Q: What does ωB97M-V//ωB97X-D3(BJ) give for the loss of H⁻ from BH(NH2)2 on gas-phase electron attachment to leave neutral B(NH2)2 (remark: not checked against measurements)?
A: The minimum energy thermochemically required for the reaction at 0 K is 3.85 eV.

Q: What does r2SCAN-D4//ωB97X-D3(BJ) give for the gas-phase dissociative ionization e⁻ + SnF(OH) → SnF⁺ + OH + 2 e⁻ (remark: not checked against measurements)?
A: The minimum energy thermochemically required for the reaction at 0 K is 11.41 eV.

Q: What does B2GP-PLYP-D3(BJ)//ωB97X-D3(BJ) give for the gas-phase ion-pair formation e⁻ + GeMe2(OMe) → GeMe2⁺ + OCH3⁻ + e⁻ (remark: not checked against measurements)?
A: The minimum energy thermochemically required for the reaction at 0 K is 9.04 eV.

Q: What does PBE0-D3(BJ)//ωB97X-D3(BJ) give for dissociative electron attachment to gas-phase VH4 yielding VH3⁻ + H (remark: not checked against measurements)?
A: The minimum energy thermochemically required for the reaction at 0 K is 0.06 eV.

Task: estimate the B2GP-PLYP-D3(BJ)//ωB97X-D3(BJ) result for the Mn(CO) + I⁺ + 2e⁻ channel in the electron ionization of gas-phase MnI(CO) (remark: not checked against measurements; includes a large, rough spin-orbit shift; spin-contaminated; a ligand is only loosely held, with no true bond).
Answer: minimum energy thermochemically required for the reaction at 0 K 12.76 eV

Task: estimate the ωB97M-V//ωB97X-D3(BJ) result for the gas-phase dissociative ionization e⁻ + Ti(OEt)4 → Ti(OEt)3⁺ + OEt + 2 e⁻ (remark: not checked against measurements; a structure keeps a stray imaginary mode).
Answer: minimum energy thermochemically required for the reaction at 0 K 10.44 eV

Q: What does B2GP-PLYP-D3(BJ)//ωB97X-D3(BJ) give for the gas-phase dissociative electron attachment e⁻ + CHBrI → CBrI⁻ + H (remark: not checked against measurements)?
A: The minimum energy thermochemically required for the reaction at 0 K is 1.71 eV.

Q: What does B2GP-PLYP-D3(BJ)//ωB97X-D3(BJ) give for the gas-phase dissociative electron attachment e⁻ + GeMe2(vinyl) → GeMe(vinyl)⁻ + CH3 (remark: not checked against measurements)?
A: The minimum energy thermochemically required for the reaction at 0 K is 1.25 eV.

Task: estimate the ωB97M-V//ωB97X-D3(BJ) result for the loss of Cl⁻ from SnH3Cl on gas-phase electron attachment to leave neutral SnH3 (remark: not checked against measurements).
Answer: minimum energy thermochemically required for the reaction at 0 K 0.37 eV

Task: estimate the r2SCAN-D4//ωB97X-D3(BJ) result for the gas-phase dissociative electron attachment e⁻ + Ru(EtCp)Me(CO) → Ru(EtCp)(CO)⁻ + CH3 (remark: not checked against measurements).
Answer: minimum energy thermochemically required for the reaction at 0 K 1.11 eV

Task: estimate the CCSD(T)//ωB97X-D3(BJ) result for the gas-phase EI fragmentation Mg(SH) + e⁻ → [SH]⁺ + Mg + 2e⁻ (remark: not checked against measurements).
Answer: minimum energy thermochemically required for the reaction at 0 K 12.31 eV

Task: estimate the r2SCAN-D4//ωB97X-D3(BJ) result for the NbO + F⁺ + 2e⁻ channel in the electron ionization of gas-phase NbOF (remark: not checked against measurements).
Answer: minimum energy thermochemically required for the reaction at 0 K 23.37 eV

Q: What does ωB97M-V//ωB97X-D3(BJ) give for the loss of H⁻ from HfH3(SH) on gas-phase electron attachment to leave neutral HfH2(SH) (remark: not checked against measurements)?
A: The minimum energy thermochemically required for the reaction at 0 K is 2.61 eV.

Task: estimate the B2GP-PLYP-D3(BJ)//ωB97X-D3(BJ) result for the I⁻ + SiH2Br⁺ ion-pair channel of gas-phase SiH2BrI under electron impact (remark: not checked against measurements).
Answer: minimum energy thermochemically required for the reaction at 0 K 7.91 eV

Q: What does PBE0-D3(BJ)//ωB97X-D3(BJ) give for the gas-phase dissociative ionization e⁻ + AlF3(thf) → AlF2(thf) + F⁺ + 2 e⁻ (thf: tetrahydrofuran) (remark: not checked against measurements)?
A: The minimum energy thermochemically required for the reaction at 0 K is 24.34 eV.

Q: What does PBE0-D3(BJ)//ωB97X-D3(BJ) give for the gas-phase dissociative electron attachment e⁻ + SiHClBr2 → SiHClBr⁻ + Br (remark: not checked against measurements)?
A: The minimum energy thermochemically required for the reaction at 0 K is 1.51 eV.

Task: estimate the PBE0-D3(BJ)//ωB97X-D3(BJ) result for the gas-phase dissociative electron attachment e⁻ + TiCpH3 → TiCpH2 + H⁻ (remark: not checked against measurements).
Answer: minimum energy thermochemically required for the reaction at 0 K 1.66 eV

Task: estimate the CCSD(T)//ωB97X-D3(BJ) result for dissociative electron attachment to gas-phase RuFCl3 yielding RuCl3⁻ + F (remark: not checked against measurements; a large triples correction; a ground state's spin is unsure).
Answer: minimum energy thermochemically required for the reaction at 0 K -0.64 eV

Q: What does CCSD(T)//ωB97X-D3(BJ) give for the NH2⁻ + Zr DEA channel of gaseous Zr(NH2) (remark: not checked against measurements; a ground state's spin is unsure; an atom's spin-orbit lowering may be too small)?
A: The minimum energy thermochemically required for the reaction at 0 K is 3.31 eV.

Q: What does ωB97M-V//ωB97X-D3(BJ) give for dissociative electron attachment to gas-phase CH3CHF yielding CH3CF⁻ + H (parent molecule: 1-fluoroethyl radical) (remark: not checked against measurements)?
A: The minimum energy thermochemically required for the reaction at 0 K is 3.47 eV.

Task: estimate the PBE0-D3(BJ)//ωB97X-D3(BJ) result for the C2H3 + O⁺ + 2e⁻ channel in the electron ionization of gas-phase CH2CHO (parent molecule: vinoxy radical) (remark: not checked against measurements).
Answer: minimum energy thermochemically required for the reaction at 0 K 19.33 eV

Q: What does ωB97M-V//ωB97X-D3(BJ) give for the gas-phase dissociative ionization e⁻ + In(NH2)3 → In(NH2)2 + NH2⁺ + 2 e⁻ (remark: not checked against measurements)?
A: The minimum energy thermochemically required for the reaction at 0 K is 14.18 eV.

Q: What does B2GP-PLYP-D3(BJ)//ωB97X-D3(BJ) give for the gas-phase ion-pair formation e⁻ + BH2(NHtBu) → BH2⁻ + NHtBu⁺ (rearranged) + e⁻ (remark: not checked against measurements; a ground state's spin is unsure)?
A: The minimum energy thermochemically required for the reaction at 0 K is 10.56 eV.

Task: estimate the ωB97M-V//ωB97X-D3(BJ) result for the gas-phase dissociative electron attachment e⁻ + iPr-amd → CH3CNCH(CH3)2 + NiPr⁻ (parent molecule: the neutral radical of the N,N'-diisopropylacetamidinato ligand) (remark: not checked against measurements).
Answer: minimum energy thermochemically required for the reaction at 0 K 3.24 eV

Task: estimate the ωB97M-V//ωB97X-D3(BJ) result for the gas-phase ion-pair formation e⁻ + MoOCl(NEt2) → MoCl(NEt2)⁺ (rearranged) + O⁻ + e⁻ (remark: not checked against measurements; a ground state's spin is unsure).
Answer: minimum energy thermochemically required for the reaction at 0 K 11.58 eV

Task: estimate the B2GP-PLYP-D3(BJ)//ωB97X-D3(BJ) result for the gas-phase dissociative ionization e⁻ + SnCl2(py) → SnCl(py) + Cl⁺ + 2 e⁻ (py: pyridine) (remark: not checked against measurements).
Answer: minimum energy thermochemically required for the reaction at 0 K 16.97 eV

Task: estimate the B2GP-PLYP-D3(BJ)//ωB97X-D3(BJ) result for the gas-phase dissociative ionization e⁻ + GeH3Me → GeH3⁺ + CH3 + 2 e⁻ (remark: not checked against measurements).
Answer: minimum energy thermochemically required for the reaction at 0 K 11.18 eV

Task: estimate the PBE0-D3(BJ)//ωB97X-D3(BJ) result for the gas-phase dissociative ionization e⁻ + BH(OMe) → B(OMe) + H⁺ + 2 e⁻ (remark: not checked against measurements).
Answer: minimum energy thermochemically required for the reaction at 0 K 16.14 eV

Q: What does CCSD(T)//ωB97X-D3(BJ) give for the gas-phase ion-pair formation e⁻ + PH2(NHtBu) → PH2⁻ + NHtBu⁺ (rearranged) + e⁻ (remark: not checked against measurements)?
A: The minimum energy thermochemically required for the reaction at 0 K is 6.86 eV.

Q: What does r2SCAN-D4//ωB97X-D3(BJ) give for the gas-phase dissociative ionization e⁻ + HfCl(NMe2)2 → Hf(NMe2)2⁺ + Cl + 2 e⁻ (remark: not checked against measurements)?
A: The minimum energy thermochemically required for the reaction at 0 K is 11.04 eV.

Task: estimate the PBE0-D3(BJ)//ωB97X-D3(BJ) result for the RuOF2 + F⁺ + 2e⁻ channel in the electron ionization of gas-phase RuOF3 (remark: not checked against measurements).
Answer: minimum energy thermochemically required for the reaction at 0 K 20.50 eV

Q: What does ωB97M-V//ωB97X-D3(BJ) give for electron-impact cracking of PF2Cl gas to PF2⁺ + Cl + 2e⁻ (remark: not checked against measurements)?
A: The minimum energy thermochemically required for the reaction at 0 K is 12.48 eV.